Computed values

Compound  Case  Theory  Remark  pK_a at 25 °C
formation of neutral [InF₂(OH)(H₂O)₃] and H⁺ from the [InF₂(H₂O)₄]⁺ cation in water  -  ωB97M-V/SMD//B3LYP-D4 with 12 explicit outer waters plus a DLPNO-CCSD(T) correction found without them  the same calculation in ωB97M-V/SMD missed its lab check; the method's mean absolute error on like measurements is 1.9 log units  7.5
the aqueous equilibrium [Si(C2H3O2)(OH)3] + H2O ⇌ [Si(C2H3O2)(OH)4]⁻ + H⁺  ligand, in any protonation state: acetate  ωB97M-V/SMD//B3LYP-D4 with 12 explicit outer waters plus a DLPNO-CCSD(T) correction found without them  the same calculation in ωB97M-V/SMD missed its lab check; the method's mean absolute error on like measurements is 1.9 log units  8.2
the aqueous equilibrium [SnF2(H2O)] ⇌ [SnF2(OH)]⁻ + H⁺  -  PBE0-D3(BJ)/SMD//B3LYP-D4 with 12 explicit outer waters  the same calculation in ωB97M-V/SMD missed its lab check; the method's mean absolute error on like measurements is 2.2 log units  4.4
acid dissociation equilibrium [In(C₃H₄N₂)(H₂O)₅]³⁺ ⇌ [In(C₃H₄N₂)(OH)(H₂O)₄]²⁺ + H⁺ in water  ligand, in any protonation state: imidazole  ωB97M-V/SMD//B3LYP-D4 with 12 explicit outer waters plus a DLPNO-CCSD(T) correction found without them  the same calculation in ωB97M-V/SMD missed its lab check; the method's mean absolute error on like measurements is 1.9 log units  5.1
C₈H₆O₄(aq) ⇌ H⁺(aq) + C₈H₅O₄⁻(aq)  ligand, in any protonation state: phthalate  PBE0-D3(BJ)/SMD//B3LYP-D4 with no outer waters and a literature proton hydration energy  the same calculation in ωB97M-V/SMD missed its lab check; the method's mean absolute error on like measurements is 3.8 log units  6.0
dissociation of aqueous [TiO(C₃H₂O₄)(H₂O)₃] into H⁺ and [Ti(C₃H₂O₄)(OH)₃(H₂O)]⁻  ligand, in any protonation state: malonate  LC-ωPBE-D3(BJ)/SMD//B3LYP-D4 with no outer waters and a literature proton hydration energy  the same calculation in ωB97M-V/SMD missed its lab check; the method's mean absolute error on like measurements is 4.1 log units  3.7
acid dissociation equilibrium [Mn(H₂O)₆]³⁺ ⇌ [Mn(OH)(H₂O)₅]²⁺ + H⁺ in water  -  PBE0-D3(BJ)/SMD//B3LYP-D4 with no outer waters and a literature proton hydration energy  the same calculation in ωB97M-V/SMD missed its lab check; the method's mean absolute error on like measurements is 4.1 log units  -11.7
acid dissociation equilibrium [Ru(NH₃)₃(H₂O)₃]³⁺ ⇌ [Ru(NH₃)₃(OH)(H₂O)₂]²⁺ + H⁺ in water  -  ωB97M-V/C-PCM//B3LYP-D4 with no outer waters and a literature proton hydration energy  the same calculation in ωB97M-V/SMD missed its lab check  -8.7